Computed values

Within r²SCAN, the (010) facet of monoclinic Y$_{6}$P$_{5}$As (C2/m, monoclinic) (17.9 Å film) is found to have a work function of 3.80 eV.
tetragonal CaGa$_{2}$Al$_{2}$ (P4/nmm, tetragonal) was studied in r²SCAN+rVV10, where its density of states within about 0.2 eV of the Fermi level equals 0.197 states/eV per atom.
cubic Ti$_{6}$TlSnC$_{2}$ (Fm$\bar{3}$m, cubic) was studied in r²SCAN, where its formation energy equals -0.63 eV/atom.
Within GGA-PBEsol, the (001) facet of tetragonal CsAgBr$_{2}$ (P4/nmm, tetragonal) (10.1 Å film) is found to have an electron affinity of 3.14 eV.
Within r²SCAN, a substitutional O impurity at the F site (site 1 of 2) in a sheet of PdTaF$_{6}$ (1 in 24) is found to have a work function of 6.23 eV.
triclinic NiPdF$_{10}$ (P$\bar{1}$, triclinic) was studied in rev-vdW-DF2, where its mean distance from Ni to its 6 nearest neighbours equals 1.849 Å.
The (101) surface of Ta3NbMn2 (P4/mmm) (11.7 Å film) was studied in SevenNet-l3i5 (machine-learned potential), where its surface energy equals 2.22 J/m2.
A neutral La-on-Sr antisite in SrLaSi3 (Cmcm) (30-atom cell, from the pure elements) was studied in PET-OMAD-S (machine-learned potential), where its formation energy equals -0.70 eV.
Within vdW-DF3-opt1, the (100) facet of tetragonal ZrPt$_{8}$ (I4/mmm, tetragonal) (8.4 Å film) (remark: doubtful: it includes the strain energy of another functional's geometry) is found to have a surface energy of 2.48 J/m2.
Within GW (G0W0 from r²SCAN), the (110) facet of cubic KHgTlTe (F$\bar{4}$3m, cubic) (8.5 Å film) (remark: doubtful: the cells may differ in a second way, such as a distortion that only some of them made, so their differences needn't come from the stated change) is found to have a computed smallest direct gap of 2.021 eV.
Within AM05, a substitutional Lu impurity at the Sc site in tetragonal LaScTiIr$_{2}$ (I$\bar{4}$m2, tetragonal) (1 in 5) is found to have a density of states within about 0.4 eV of the Fermi level of 0.907 states/eV per atom.
Within GGA-PBEsol, Ni3PtPd3Al (C2/c) (remark: doubtful) is found to have a net magnetic moment of 0.25 μB/atom.
Within r²SCAN, the (110) surface of LaYAgZn (F-43m) (12.9 Å film) is found to have a surface energy of 0.94 J/m2.
A (100)-oriented slab of CuZn$_{2}$Al (about 9 Å thick (on the ordered crystal's own axes)) was studied in GGA-PBEsol (remark: doubtful), where its density of states within about 0.2 eV of the Fermi level equals 0.291 states/eV per atom.
Within r²SCAN, the (11$\bar{2}$0) facet of trigonal MgCd$_{3}$S$_{3}$Se (P3m1, trigonal) (4.1 Å film) is found to have an electron affinity of 3.50 eV.
tetragonal BaIn$_{2}$Ir$_{4}$Sn$_{4}$ (I$\bar{4}$2m, tetragonal) was studied in r²SCAN, where its volume equals 22.2 Å³/atom.
The (010) facet of monoclinic CsMgTlTe$_{2}$ (C2/m, monoclinic) (7.0 Å film) was studied in HSEsol, where its computed band gap equals 2.33 eV.
A substitutional Bi impurity at the Si site in cubic Sn$_{6}$SiO$_{8}$ (F$\bar{4}$3m, cubic) (1 in 4) was studied in r²SCAN+rVV10 (remark: doubtful: the cell's symmetry or starting geometry may have kept it from a lower structure), where its substitution energy equals 6.97 eV.
Within vdW-DF2, tetragonal Pt$_{2}$CuAl$_{3}$ (P$\bar{4}$m2, tetragonal) is found to have a density of states within about 0.4 eV of the Fermi level of 0.383 states/eV per atom.
Within GGA-PBEsol, the (110) facet of tetragonal Y$_{3}$Co$_{2}$Ni (P4/mmm, tetragonal) (9.4 Å film) is found to have a surface energy of 1.36 J/m2.
Within WC, Hf4InC2As (P-6m2) is found to have a density of states within about 0.4 eV of the Fermi level of 0.397 states/eV per atom.
Within r²SCAN+D4, the (100) surface of MgZn2S2Te (Imm2) (10.0 Å film) is found to have an electron affinity of 3.24 eV.
Within r²SCAN+D3(BJ), N substituting for O (site 3 of 7) in GeSi4O10 (Cm) (1 in 20) is found to have a substitution energy of 5.30 eV.
Within r²SCAN, Ge substituting for P (site 1 of 6) in In4Al3P6Sb (P1) (1 in 12) is found to have a substitution energy of 1.87 eV.
Within HSE06, the (100) facet of orthorhombic FrCuO$_{2}$ (Cmcm, orthorhombic) (13.7 Å film) is found to have a computed band gap of 2.78 eV.
Within r²SCAN, the (110) facet of monoclinic Ba$_{2}$Ti$_{3}$Se$_{8}$ (C2/m, monoclinic) (19.8 Å film) is found to have a surface energy of 0.24 J/m2.
Within r²SCAN, a N$_{\mathrm{O}}$ center (site 3 of 3) in Ba$_{2}$LaO$_{6}$Ru (P$\bar{1}$) (1/24 substitution) (remark: not the ground state; doubtful: two programs disagree under PBEsol) is found to have a largest spin moment on one atom of 1.805 μB.
Within r²SCAN, triclinic Cs$_{2}$Hg$_{3}$I$_{8}$ (P1, triclinic) is found to have a lattice constant a of 7.515 Å, a lattice constant b of 7.905 Å and a lattice constant c of 11.79 Å.
Within GGA-PBEsol, a neutral vacant Hf site in hexagonal HfSe (P6$_{3}$/mmc, hexagonal) (36-atom cell) is found to have a density of states within about 0.4 eV of the Fermi level of 0.342 states/eV per atom.
The (0001) surface of Mg4In3 (P63/m) (13.2 Å film) was studied in r²SCAN, where its mean distance to the nearest neighbour equals 3.045 Å, its distance between the film's outermost nuclei equals 10.62 Å and its shortest distance between two atoms equals 3.025 Å.
Within sX-LDA, the (010) facet of triclinic MgTiO$_{3}$ (P$\bar{1}$, triclinic) (9.7 Å film) is found to have an ionization energy of 8.68 eV.
A neutral vacant N site (next to 3 Hf and 3 Nb) in hexagonal HfNbN$_{2}$ (P$\bar{6}$m2, hexagonal) (48-atom cell) was studied in r²SCAN, where its mean outward shift of the defect site's first shell of neighbours equals -0.002 Å and its largest shift of a host atom equals 0.053 Å.